Calculated properties

Task: estimate the r²SCAN+rVV10 result for the band of the antisymmetric C-H stretch of CH2 bonded to C and N (mixed with the symmetric C-H stretch of CH3 bonded to C; 2 modes per cell) at the reacting site after the step O-H* + O-Hf(NEtMe)3* → (O)2Hf(NEtMe)2* + HNEtMe (earlier: Hf(NEtMe)4 binds at O-H and loses NEtMe as HNEtMe) on amorphous SiO₂ surface with 4.1 OH groups per nm² (1.5 nm² per periodic cell) (remark: one small patch, and a learned potential made the glass; the product may have lower forms).
Answer: mean length of the stretching bonds 1.098 Å, Cartesian force constant between the bond's two atoms (along the bond) 28.4 eV/Å² and share of the named motion in the band 46 %